DFT results

Formula	Space group	Method	Result
beryllium zirconium telluride (BeZrTe)	I4/mmm, No. 139	r²SCAN+rVV10	calculated band gap 0.00 eV
strontium nickel germanide (Sr3NiGe5)	P-62m, No. 189	PBEsol	density 5.42 g/cm³; states at Fermi level 0.43 per eV per atom
Li3Ca2SbO6	C2/m, No. 12	r²SCAN+rVV10	calculated band gap 3.97 eV
hexagonal ZrRuAs	-	a learned potential, harmonic, on a structure that the potential relaxed and DFT didn't	lowest optical phonon at Γ (negative if imaginary) by a learned potential 49 cm⁻¹; highest phonon at Γ without the LO shift by a learned potential 271 cm⁻¹; lowest phonon among the waves that double the cell (negative if imaginary) by a learned potential 67 cm⁻¹; most imaginary phonon (negative, or 0 if there is none) by a learned potential 0 cm⁻¹; top of the phonon spectrum by a learned potential 294 cm⁻¹; mean phonon frequency by a learned potential 180 cm⁻¹